First-principles data

Zn2OS (P21) was studied in r2SCAN+rVV10, where its theoretical energy band gap equals 1.43 eV. As measured, ZnO0.5S0.5 (alloy) has a band gap of 2.6 eV (films by pulsed laser deposition and ALD).